First-principles data

r2SCAN meta-GGA predicts that a Ga atom (bonded to 4 O; 2.70 Å from the defect) at an O vacancy (charge 0; the missing O was bonded to 1 In and 2 Ga; nearest metals Ga at 1.4 Å, In at 2.0 Å, Ga at 2.7 Å, Ga at 2.9 Å and Ga at 3.3 Å) in a-InGaO (In:Ga = 1:5) (remark: such values missed their lab check; a learned potential made the glass) has a gallium-71 quadrupolar coupling C_Q of 19.1 MHz and an electric-field-gradient (EFG) asymmetry η of 0.33.